First-principles data

Formula, Space group, Method, Shortest P–neighbor distance in the first coordination shell [Å], Largest P–ligand distance in the first coordination shell [Å]
Sc6AsP2Sb3, C2/m, DFT (r2SCAN), 2.694, 2.700